First-principles data

According to RPBE, the (112) surface of AcPtInSn2 (Imm2) has a ΔE_CH3* (RPBE) of 0.90 eV, an adsorption energy of atomic carbon at the GGA-RPBE level of 3.61 eV and a ΔE_C* − ΔE_CH3* from RPBE of 2.71 eV.